Computed values

formula	space group	case	method	remark	result
shorted FeCAP made of (001)-oriented Pca21 ZrO2 and (111)-oriented, zirconium-terminated ZrN electrodes	-	8 cation layers, rock-salt ZrN strained to match the film, abrupt interfaces, single domain, polarization referenced to cubic fluorite	PBEsol with a finer k-mesh on r2SCAN+rVV10 geometries	the same calculation in r2SCAN+rVV10 missed its lab check; the electrode is strained by up to 6.2%; a band edge is near the Fermi level in r2SCAN+rVV10, so carriers may spill into the film; electrons in the film probably pin an interface's barrier; includes any change in the interface's bonding	ferroelectric modulation of the electron barrier height (polarisation away from minus towards the electrode) 0.49 eV
an SnS-type monolayer of SnGeSeTe (Ge and Se above, Sn and Te below)	-	second-lowest form kept from a search in a 2×2 cell, on the polar form's lattice, space group Cm	r2SCAN+rVV10	not checked against measurements; the gap closes away from the polar form, so it's sensitive to the k-mesh; only roughly relaxed, and may have returned to the polar or another known form	total-energy difference E − E(polar) 50.00 meV per 4-atom cell
reaction Ni(CH3CH(CH3)NCHCHNC(CH3)CH3)(iPr-dad)* → Ni(iPr-dad)* + CH3CH(CH3)NCHCHNC(CH3)CH3* on Ni/Si-terminated NiSi(010) (axes b < a < c)	-	iPr-dad: 1,4-diisopropyl-1,4-diazabutadiene	RPBE//rev-vdW-DF2	may include a sideways shift of the top layer, which this method favours; the top lies below the separated reactants or products	activation energy (E_a) relative to the adsorbed reactant state -0.11 eV
α-Al2O3	R-3c	La on Al's site next to Mg on Al's site, charge 0, spin 1/2, about C1 symmetry, nucleus: Mg with 6 O at 1.89 to 2.27 Å, part of the defect, 2.27 Å from the atom with the most spin	hybrid DFT (HSE06)	-	net unpaired spin inside the atomic Voronoi polyhedron -0.004 electrons; N_s↑ − N_s↓ in the atom's PAW sphere -0.001 electrons; integrated p spin density inside the atomic PAW sphere -0.001 electrons
low-cristobalite SiO2(101) (single-silanol coverage: 4.9 nm⁻²)	-	band of the O-H stretch of weakly hydrogen-bonded OH bonded to Si (the lower in wavenumber of 2 such; one mode per cell) at the reacting site before the step Ga-O-H* + HfCl4 → Ga-O-HfCl3* + HCl (earlier: GaMe3 binds at O-H and loses Me as CH4, then H2O replaces the grafted group's Me with OH, releasing CH4 (twice)), in-plane cell area of 1.6 nm²	DFT (PBEsol)	not checked against measurements; another conformer than in r2SCAN+rVV10; rough, from few k-points	IR intensity per cell summed over both in-plane directions 520 km/mol
Si(100)-(2×1) with the dangling bond of every dimer atom saturated by one Cl	-	C atom (in C11H13Hf; bonded to H, 2 C and Hf; one of 10 alike) of reacted HfCp2Me2 (split into C11H13ClHf (with Cl from the slab, with no bond to the surface) and CH3 (on Si)), 0.85 nm⁻² coverage	HSE06 ΔSCF on r2SCAN+rVV10 geometries	not checked against measurements; other products may be lower	core-level C 1s binding-energy shift (relative to C bonded to H, 2 C and Hf in gaseous HfCp2Me2) -0.39 eV
clean Ge(001)-2×1	-	reaction GeH3C4H9(g) → GeH2C4H9* + H* (dissociative adsorption) at neighbouring atoms of two dimers in one row (bare Ge and bare Ge), 2.56 nm² cell	transition-state theory on rev-vdW-DF2//r2SCAN+rVV10	r2SCAN+rVV10 missed its lab check on barriers; a state with two lone dangling bonds may have a lower, spin-polarized form	log10[k(300 °C)/s⁻¹], starting from the adsorbed state 7.5; log10[k(400 °C)/s⁻¹], starting from the adsorbed state 8.2; log10[k(500 °C)/s⁻¹], starting from the adsorbed state 8.7
MgO	-	point defect Li_i, charge state +1	HSE06 (partly with r2SCAN force constants) + T-matrix	not checked against measurements; the defect's scattering is probably a little low; a charged defect's resonance can depend on the cell's size	lowest resonance frequency of phonon scattering from scattering phase shifts, sharp and broad resonances alike 7.2 THz